Simulation summary

Calculations on the reaction H2S(g) → SH* + H* (dissociative adsorption) at two bonded surface atoms (bare Ge and bare Ge) on otherwise H-covered Ge(110) (1.36 nm² cell) with rev-vdW-DF2//r²SCAN+rVV10 (remark: r2SCAN+rVV10 missed its lab check on barriers) yield an activation barrier (from the adsorbed state) of 0.51 eV, a transition-state energy (relative to the separated reactants) of -0.11 eV and a reverse barrier of 1.34 eV. With RPBE, we obtain for Fe at the Σ3 (111)[1-10] symmetric tilt grain boundary of bcc Mo (one solute atom per 0.69 nm²) (remark: the same calculation in r2SCAN missed its lab check) a segregation energy from a substitutional site in bulk Mo (negative if bound) (most stable site) of -0.94 eV.